DFT results

* ordered MgZr0.5Ti1.5O5 (No. 8): PBEsol (remark: doubtful) mh* (harmonic average over directions) 3.816 m_0
* Li2YInSeS3 (Pm): PBEsol mh* (harmonic average over directions) 0.461 m_0, G_Hill 30.44 GPa, E_VRH 75.84 GPa, VRH Poisson's ratio 0.246, longitudinal sound velocity vl (polycrystalline) 4.666 km/s
* Nb2VMn3Al6 (No. 44): PBEsol (remark: doubtful: the gap is so narrow that the bands may be inverted) mh* (harmonic average over directions) 0.643 m_0
* TlIn4Cl2Br3 (No. 12): r2SCAN+rVV10 (remark: doubtful) mh* (harmonic average over directions) 0.308 m_0
* ordered Rb0.5K0.5NaSe (No. 99): PBEsol (remark: doubtful) mh* (harmonic average over directions) 1.191 m_0
* Li2InYSe4 (No. 10): MGGAC mh* (harmonic average over directions) 0.646 m_0
* ordered Cs2SiAs1.5P0.5 (No. 8): PBEsol mh* (harmonic average over directions) 0.680 m_0, G_Hill 8.01 GPa, E_VRH 20.92 GPa, highest Γ-point phonon frequency of the simulation cell 445.5 cm^-1, formation energy referenced to the Ibam phases of Cs2SiP2 and Cs2SiAs2 1.076 meV per atom, VRH Poisson's ratio 0.307
* TlKHgTe (No. 216): PBEsol mh* (harmonic average over directions) 0.768 m_0, G_Hill 4.64 GPa, E_VRH 13.04 GPa, C11 31.23 GPa, C12 19.02 GPa